Computed values

r²SCAN gives intermetallic CrRh3Ir2 (P2_1/m, no. 11) a mean Bader charge (Cr) of 1.07 e, a mean Bader charge (Rh) of -0.11 e and a mean Bader charge (Ir) of -0.37 e.
r²SCAN gives Zr2Pt (Pnma) a mean Bader charge (Zr) of 1.44 e and a mean Bader charge (Pt) of -2.89 e.
r²SCAN gives Zr4CoRu3 (P4/mmm) a mean Bader charge (Zr) of 1.50 e, a mean Bader charge (Co) of -1.24 e and a mean Bader charge (Ru) of -1.58 e.
r2SCAN+rVV10 predicts that CH3KO4S (P2_1/c, no. 14) has a mean Bader charge (K) of 0.90 e, a mean Bader charge (H) of 0.06 e, a mean Bader charge (C) of 0.40 e, a mean Bader charge (O) of -1.38 e and a mean Bader charge (S) of 4.01 e.